DFT (LDA) run on NiPt₂Cu₅ (Pmmm) finished: density of states within about 0.2 eV of the Fermi level = 0.745 states/eV per atom